Calculated properties

Task: estimate the DFT (PBEsol) result for an ordered alloy with C substituting for 1 of 8 Al atoms in aluminium nitride (No. 186) (wurtzite structure, neutral Al7CN8 cell of symmetry Cm).
Answer: average lattice constant a (per host unit cell) 3.107 Å, mean host-cell lattice constant b 3.059 Å, average lattice parameter c referred to the host unit cell 4.884 Å, mean cell angle β of the host's cell 87.92 deg and mean cell angle γ of the host's cell 119.49 deg

Task: estimate the RPBE result for an ordered alloy with S on 1 of 16 W sites in W (Im-3m) (neutral W15S cell of symmetry P4mm).
Answer: average lattice constant a (per host unit cell) 3.194 Å, mean host-cell lattice constant b 3.192 Å and average lattice parameter c referred to the host unit cell 3.192 Å

Task: estimate the DFT (PBEsol) result for an ordered alloy with Zn substituting for 1 of 16 Ge atoms in germanium (No. 227) (neutral Ge15Zn cell of symmetry F-43m).
Answer: average lattice constant a (per host unit cell) 5.670 Å

Q: What does DFT (PBEsol) give for an ordered alloy with Se substituting for 1 of 16 Ru atoms in ruthenium metal (No. 194) (neutral Ru15Se cell of symmetry Pm)?
A: The average lattice constant a (per host unit cell) is 2.696 Å and the average lattice parameter c referred to the host unit cell is 4.286 Å.